DFT results

According to LAK on r2SCAN geometries, R3m-phase InGaZnO4 doped on the Ga site at W/(W + Ga) = 11.1 at.% (1.4×10²¹ W atoms/cm³) (host crystal with unmixed Ga and Zn layers at its undoped r2SCAN lattice constants, regularly spaced neutral dopants on sites with mirror symmetry only, without spin-orbit effects) (remark: the same calculation in HSE06 missed its lab check; another form is close in energy, and other methods may prefer it) has an E_F − E_V of 3.331 eV, a blue shift of the absorption edge of 1.352 eV, an optical m* for n-type carriers of 0.485 m0 and a bare free-carrier plasmon energy of 1.97 eV.

At the r2SCAN-D4/SMD//B3LYP-D4 level, the aqueous oxidation of the Si-Si bond of Si(OSiH3)(SiH3)2-SiH3 (a cluster model of silicon under its native oxide) by H2O2 (stepwise oxidation mechanism, 3 additional explicit waters, etchant concentration 1 mol/L) (remark: this method missed its lab check; in ωB97M-V/SMD it lies below a neighboring minimum, so is no barrier from that side) shows a free energy of activation from the separated reactants to the first transition state at 25 °C (Si–O bond formation with 2 hydrogen transfers) of 68.6 kJ/mol.

At the DD-r2SCAN level, the Au(Si) defect in silicon (Si) (most stable configuration of each charge state) (remark: the spin is unsure) shows a charge-state transition level (0/−) referenced to the VBM of 0.62 eV, a shift per unit pressure of the (0/-1) defect level measured from the valence band edge, E_T − E_V of -2 meV/GPa and a pressure derivative of the (0/-1) level depth below the conduction-band minimum of -15 meV/GPa. In experiments on Si (Fd-3m), the defect level above the valence band is 0.62 eV (for Au, acceptor, substitutional).

According to optB88-vdW//rev-vdW-DF2, Ir(CH2CCH2) adsorbed at the (011) face of IrSi with Si termination (axis convention b < a < c) (remark: the same calculation in rev-vdW-DF2 missed its lab check) has a reaction energy of formation from solid iridium, gaseous CH4 and gaseous H2 of 3.44 eV.

According to rev-vdW-DF2//r2SCAN+rVV10, HBr adsorbed on bare α-quartz SiO2(0001), closed by siloxane bridges (coverage 0.70 per nm², intact) (remark: not checked against measurements) has an adsorption energy, negative when adsorption is favourable of -0.19 eV.

According to rev-vdW-DF2, EtOH adsorbed on bare θ-TaN(0001), ending in Ta (coverage 1.12 per nm², reacted: split into C2H5O (on Ta) and H (on Ta), 1 O-H bond opened) (remark: the same calculation in r2SCAN+rVV10 missed its lab check; the surface is metastable, as it has a lower form; other products may be lower) has an adsorption energy of the reacted state relative to the gas-phase molecule (negative if exothermic) of -3.57 eV.

At the rev-vdW-DF2//r2SCAN+rVV10 level, the ligand transfer O* + Hhfac → O-H* + hfac*, which hands hfac to a top Cu atom (originally bonded to 1 O) on bare Cu2O(111) surface (surface unit cell of 1.24 nm²) (remark: not checked against measurements) shows an energy of the product relative to the separated reactants of -1.18 eV and a reaction energy (from the separated reactants to the product, in the surface's lowest form found) of -1.22 eV.

According to LAK + Landauer transport, Mg at the Σ3 (112)[1-10] symmetric tilt grain boundary (coherent twin) in bcc Mo (on Mo sites, solute coverage 2.74 atoms/nm²) (remark: the same calculation in r2SCAN missed its lab check on pure metals' clean boundaries; the solute hardly binds there; the solute's site lies off the boundary plane; may not be converged) has a solute-induced increase in specific grain boundary resistance of 0.191 fΩ m², a specific resistance of 0.868 fΩ m², a mean electron reflectivity of 50.0 % and a Landauer conductance per unit cross-sectional area of 0.5763 ×10¹⁵ S/m².